Computed values

Compound & Symmetry & System & Functional & Result \\
\hline
monoclinic SnSi2O6 & C2, no. 5 & on the lattice of Si2GeO6 & GGA-PBE & mean nearest-neighbour distance 1.665 angstrom; mean distance between the tin site and the 4 closest atoms 1.946 angstrom \\
MgNiCr4O8 & F-43m & +3.6% biaxial strain in the (111) plane, other dimensions held & GGA-PBEsol & mean nearest-neighbour distance 2.005 angstrom; shortest bond length from O to its first coordination sphere 1.988 angstrom; d_max from O to its first coordination shell 2.056 angstrom \\
tetragonal PbTiO3 & P4mm, no. 99 & +3.6% biaxial strain in the (100) plane, other dimensions held & LDA & mean nearest-neighbour distance 1.997 angstrom; shortest bond length from Pb to its first coordination sphere 2.473 angstrom; d_max from Pb to its first coordination shell 2.836 angstrom \\
SnZnSSe & - & sheet & GGA-PBEsol & mean nearest-neighbour distance 2.400 angstrom; vertical height h between the lowest and highest atoms 2.614 angstrom; a 3.923 angstrom; unit-cell parameter b 4.579 angstrom; mean distance between the zinc site and the 3 closest atoms 2.318 angstrom \\
ZrTaNb2N4 & P4/mmm & on the lattice of TiTaNb2N4 & GGA-PBEsol & mean nearest-neighbour distance 2.151 angstrom; mean distance between the zirconium site and the 6 closest atoms 2.182 angstrom \\
rhombohedral ordered Na0.8Li0.2F & R-3m, no. 166 & +1% uniaxial strain along [0001], other dimensions held & GGA-PBEsol & mean nearest-neighbour distance 2.260 angstrom; shortest bond length from Na to its first coordination sphere 2.304 angstrom; d_max from Na to its first coordination shell 2.305 angstrom \\
B2 AlIr & Pm-3m & on the lattice of AlCu & GGA-PBE & mean nearest-neighbour distance 2.589 angstrom; mean distance between the iridium site and the 8 closest atoms 2.589 angstrom \\
CoNiCu & Imm2 & +3% biaxial strain in the (100) plane, other dimensions held & GGA-PBEsol & mean nearest-neighbour distance 2.459 angstrom; shortest bond length from Cu to its first coordination sphere 2.459 angstrom; d_max from Cu to its first coordination shell 2.550 angstrom \\